- LiPbF3 (Amm2), (011) surface: r2SCAN (remark: may be polar) E_surf 0.5 J/m^2
- Ir2LaB2 (#70), (111) facet: PBE E_surf 1.3 J/m^2
- B2 RhMg, (210) facet: r2SCAN E_surf 1.9 J/m^2
- PON (I212121), (011) surface: r2SCAN (remark: may be polar) E_surf 2.0 J/m^2
- PrMgGa (P-62m), (20-21) surface: r2SCAN E_surf 1.1 J/m^2
- delta-MoN (#186), (10-11) facet: r2SCAN+rVV10 E_surf 2.7 J/m^2
- Hf3TlS6 (#189), (0001) facet: r2SCAN E_surf 0.0 J/m^2
- Ni2CaGe2 (#139), (101) facet, spin-restricted: r2SCAN E_surf 1.3 J/m^2
- HfCu2Br6 (#148), (01-12) facet: r2SCAN+D4 E_surf 0.1 J/m^2
- La2InGe2 (P4/mbm), (100) surface: PBE E_surf 0.8 J/m^2
- PtPdSr2 (#225), (211) facet: PBE E_surf 0.7 J/m^2
- YSiCl5 (#12), (20-1) facet: r2SCAN+D4 E_surf 0.1 J/m^2